## hexagonal CrMoN2 (space group P63/mmc), +2.4% (0001) biaxial strain
r2SCAN results
volume: 9.3 Å³/atom

## Ge4SSe2Te (space group Pm), +1% biaxial strain in the (001) plane
PBE0@PBE results
theoretical smallest direct gap: 1.824 eV

## CuAu-ordered GaAlAs2, -1% (001) biaxial strain
GFN1-xTB (tight binding) results
remark: without LO-TO splitting
highest optical phonon frequency at Γ: 335 cm^-1

## rock-salt yttrium nitride (space group Fm-3m)
LDA results
Hill-averaged shear modulus G_H: 135.7 GPa
Hill-averaged Young's modulus: 325.4 GPa
stiffness matrix element C11: 369.1 GPa
stiffness matrix element C12: 85.31 GPa
stiffness matrix element C44: 131.8 GPa
Poisson's ratio (Voigt–Reuss–Hill average): 0.199

## PdNi3Si4 (space group Pm)
r2SCAN results
remark: doubtful: it includes the strain energy of another functional's geometry
formation energy per atom: -0.46 eV atom⁻¹

## rhombohedral HgZn (space group R-3m)
PBE results
remark: doubtful
ρ_calc: 10.39 g/cm3
lattice constant a: 3.460 angstrom
c: 12.30 angstrom
average of the 12 shortest interatomic distances from the Zn site: 3.161 angstrom

## trigonal magnesium tin nitride (space group P3m1)
SevenNet-l3i5 (machine-learned potential) results
remark: without LO-TO splitting
highest optical phonon frequency at Γ: 599 cm^-1

## tetragonal LuScO2I2 (space group P4mm), lattice fixed to that of LuScO2Br2
PBE+D3(BJ) results
remark: without LO-TO splitting
highest optical phonon frequency at Γ: 593 cm^-1